DFT results

r²SCAN predicts that substitutional Cd on the Nb site (Cd_Nb) in Nb₃Te₄ (space group P6₃/m) (1 in 18) has a substitution energy of 1.52 eV. HISS gives a Ga₂ZnTi₅(100) slab (space group I4/mmm) (9.9 Å film) a work function of 4.02 eV. r²SCAN+SOC gives substitutional Mg on the Zn site (Mg_Zn) in ZnPt₆Sc (space group P4/mmm) (1 in 4) (remark: doubtful: it includes the strain energy of another functional's geometry) a substitution energy of -0.96 eV. r²SCAN+SOC gives substitutional Nb on the Sc site (Nb_Sc) in ZnNiRuSc (space group F-43m) (1 in 8) (remark: doubtful: it includes the strain energy of another functional's geometry) a substitution energy of -0.22 eV. PBEsol+SOC gives FeTaB (space group P-62m) a calculated band gap of 0.00 eV. mBEEF gives the (100) surface of CaRhSi (space group P4/nmm) (8.2 Å film) (remark: doubtful: it includes the strain energy of another functional's geometry) a surface energy of 1.18 J/m2. HSE predicts that Ba₂CN₂I₂ (space group C2/m) has a volume of 30.5 Å³/atom. HSE06+D3(BJ) predicts that a neutral I vacancy defect (v_I) (site 1 of 2) in NbOBrI₂ (space group C2) (30-atom cell, from the pure elements) (remark: doubtful: it includes the strain energy of another functional's geometry) has a formation energy of 2.00 eV.